Calculated properties

At the DFT-r2SCAN level, F1 Li1 Mn1 Mo1 O4 (C2/c) shows a bulk modulus K of 53 GPa.
At the r²SCAN+U level, Fe4 Ge1 O8 (R3m) shows a bulk modulus K of 63 GPa.
According to DFT-r2SCAN, As4 Ba1 Cd2 Mn4 Sr2 (I4/mmm) has a bulk modulus K of 44 GPa.
At the DFT-r2SCAN level, Ti4B2N (Pmn21) shows a bulk modulus K of 207 GPa.
According to r²SCAN+U, Al1 Mo3 O6 (R-3) has a bulk modulus K of 205 GPa.
According to DFT-r2SCAN, Co1 Ga1 Mn2 Sc2 (C2/m) has a bulk modulus K of 94 GPa.
At the DFT-r2SCAN level, Cr1 K1 O1 S2 V1 (Imma) shows a bulk modulus K of 60 GPa.
According to r²SCAN+U, FeInO3 (P63/mmc) has a bulk modulus K of 187 GPa.
At the r²SCAN+rVV10 level, Hg7 Mg1 Te8 (F-43m) shows a bulk modulus K of 42 GPa.
At the DFT-r2SCAN level, K2Nb4O11 (P-1) shows a bulk modulus K of 169 GPa.
At the DFT-r2SCAN level, gallium phosphate (I4_1) shows a bulk modulus K of 30 GPa.
At the DFT-r2SCAN level, In2 Pt7 Y1 (I4/mmm) shows a bulk modulus K of 157 GPa.
According to DFT-r2SCAN, rock-salt lanthanum monoxide (Fm-3m) has a bulk modulus K of 135 GPa.
At the DFT-PBEsol level, N4 Ti3 V1 (Pm-3m) shows a bulk modulus K of 299 GPa.
According to DFT-r2SCAN, Pr4Mn8GeSi3C4 (Pm) has a bulk modulus K of 98 GPa.
Experimentally, NiS (P63/mmc) has a bulk modulus of 156 GPa (NiAs type, isothermal, powder XRD). According to DFT-r2SCAN, alpha-NiS (P63/mmc) has a bulk modulus K of 113 GPa.